Simulation summary

| Formula | System | Functional | Remark | Result |
|---|---|---|---|---|
| α-cristobalite SiO2(101) with 4.9 single silanols per nm² | reaction O-H* + WCl5 → O-WCl4* + HCl (first ligand exchange), 1.63 nm² cell | HSE06-D3(BJ)//r2SCAN+rVV10 | r2SCAN+rVV10 missed its lab check on barriers; a higher saddle may lie on the way; no saddle was found | barrier height with respect to the start of the path 0.58 eV; overall energy barrier including desorption (largest rise from any state to a later one) 0.58 eV |
| 2×1-reconstructed Si(001), otherwise H-terminated | reaction C2H4(g) → C2H4* (addition to dangling bonds; one C atom bonds to each site) at the two atoms of one dimer (bare Si and bare Si), surface cell area 2.36 nm² | rev-vdW-DF2//r2SCAN+rVV10 | r2SCAN+rVV10 missed its lab check on barriers | activation energy from the adsorbed state 0.10 eV; ΔETS with reactants at infinite separation as reference -0.52 eV; backward reaction barrier 1.65 eV |